PET-OMat-S (machine-learned potential) gives Al4Ni15Ti (P4/mmm) (biaxial ε∥ = +1.5%, (110) plane) an E_strain of 5.526 meV per atom and a ⟨σ∥⟩ (tension positive) of 5.160 GPa.
SevenNet-l3i5 (machine-learned potential) gives ZrNb2O6 (Immm) (biaxial ε∥ = -2.25%, (001) plane) an E_strain of 10.11 meV per atom and a ⟨σ∥⟩ (tension positive) of -6.821 GPa.
rigid-ion Morse (force field) predicts that Ba2ZrTiO6 (P4/mmm) (+3% uniaxial strain along [001], other dimensions held) has an E_strain of 10.63 meV per atom and an applied uniaxial stress (σ > 0 for tension) of 7.750 GPa.
rev-vdW-DF2 gives SnGe3S2Se2 (Pm) (biaxial ε∥ = +1.6%, (001) plane) an E_strain of 2.974 meV per atom and a ⟨σ∥⟩ (tension positive) of 1.285 GPa.
DFT (PBEsol) gives SiGe2N4 (P21/m) (biaxial ε∥ = +1.5%, (001) plane) an E_strain of 5.739 meV per atom and a ⟨σ∥⟩ (tension positive) of 5.503 GPa.
PET-OMat-S (machine-learned potential) gives Zn3HgSe2Te2 (Pmm2) (biaxial ε∥ = -0.5%, (001) plane) an E_strain of 0.247 meV per atom and a ⟨σ∥⟩ (tension positive) of -0.281 GPa.
DFT-LDA predicts that ordered InAs0.5Sb0.5 (P-4m2) (biaxial ε∥ = -0.75%, (100) plane) has an E_strain of 1.019 meV per atom and a ⟨σ∥⟩ (tension positive) of -0.730 GPa.
PET-OMAD-S (machine-learned potential) predicts that a sheet of HfSn3Se8 (+1% biaxial strain in its plane) has an E_strain of 1.865 meV per atom and a mean normal membrane stress (tension positive) of 0.705 N/m.
MACE-MPA-0 (machine-learned potential) gives MoWGeSi3 (P4mm) (+2% equibiaxial strain in (001), other strain components zero) an E_strain of 19.75 meV per atom and a ⟨σ∥⟩ (tension positive) of 10.66 GPa.
DFT (PBE) gives HfZr3O8 (I-42m) (+1.5% biaxial strain in the (001) plane) an E_strain of 8.154 meV per atom and a ⟨σ∥⟩ (tension positive) of 7.619 GPa.
SevenNet-0 (machine-learned potential) gives ordered Ta0.25Nb0.75Co3 (Pmm2) (uniaxially strained by -2.4% along [010]) an E_strain of 2.952 meV per atom and an applied uniaxial stress (σ > 0 for tension) of -3.428 GPa.
PET-OMAD-S (machine-learned potential) predicts that Cd3STe2 (I-4m2) (biaxial ε∥ = +1%, (100) plane) has an E_strain of 1.423 meV per atom and a ⟨σ∥⟩ (tension positive) of 0.733 GPa.